| compound | space group | functional | E_f [eV per atom] | measured |
|---|---|---|---|---|
| SrLa2W2ReN9 | P-1 | r2SCAN | -0.98 | - |
| SrY2PO2N3 | Fmm2 | r2SCAN | -2.26 | - |
| Mg4Rh5Hg2 | P4/mmm | r2SCAN | -0.30 | - |
| SnB6 | P-3m1 | r2SCAN | 0.10 | - |
| Y7Mg13 | P4/nmm | r2SCAN | -0.08 | - |
| Zr4N5 | C2/m | r2SCAN | -1.85 | - |
| Cd8GeSi3O16 | C222 | HSE06 | -1.78 | - |
| Mg3Zr9O2 | P321 | r2SCAN | -0.80 | - |
| Zr9Ti3C11 | Cm | r2SCAN | -0.95 | - |
| Cu2AuZn3 | Immm | r2SCAN | -0.14 | - |
| YNi2P2 | I4/mmm | r2SCAN | -1.09 | - |
| Ca4Ni3FeO8 | R-3m | r²SCAN+U | -2.24 | - |
| Be2Si2SbAs3 | C2 | r2SCAN | -0.19 | - |
| akimotoite (MgSiO3) | R-3 | HSE06+D3 | -2.95 | formation enthalpy = -1486.6 kJ/mol, or -3.0815 eV/atom (ilmenite, 298 K) |
| Au2Rh2O7 | Fd-3m | r2SCAN | -0.37 | - |
| Mg4As2Te | P63/mmc | HSE06+D3 | -0.83 | - |